Calculated properties

r2SCAN+rVV10 run on monoclinic ScGeBO5 (C2/c) finished: density = 4.79 g/cm³, energy above competing phases = 57 meV/atom, cohesive energy = 6.34 eV/atom